{"formula": "Ge dangling bond (backed by three Ge) with added H near the interface of GeO2 on Ge(001) (model 2)", "case": "0.0 Å into the Ge from interface 2", "xc": "r²SCAN", "remark": "one site in one model; shallow levels aren't counted; a lower structure may be missing", "charge state stable for all Fermi levels in the Ge band gap [e]": 0.00}
{"formula": "interstitial H near the interface of pseudomorphic Ge on Si(001)", "case": "2.7 Å into the Si from interface 1, bonded to 1 Ge + 1 Si at charge +1, bonded to 1 Si at charge -1", "xc": "HISS", "remark": "one site in one model; shallow levels aren't counted", "charge state stable for all Fermi levels in the Ge band gap [e]": -1}
{"formula": "undercoordinated Ge site (one dangling bond, three bonds to Ge) occupied by P instead of Ge near the interface between a film of Al₂O₃ and its Ge(001) substrate", "case": "0.5 Å into the Ge from interface 2, the lower (001) face of Ge against Al2O3", "xc": "HSE", "remark": "one site in one model; shallow levels aren't counted", "charge state stable for all Fermi levels in the Ge band gap [e]": 0.00}
{"formula": "germanium dangling bond with three germanium neighbors after fluorine addition, close to the interface of HfO₂ with Ge(001)", "case": "0.6 Å into the Ge from interface 2, the lower (001) face of Ge against HfO2", "xc": "r²SCAN", "remark": "one site in one model; shallow levels aren't counted; a lower structure may be missing; the passivant also bonds to other atoms", "charge state stable for all Fermi levels in the Ge band gap [e]": 0.00}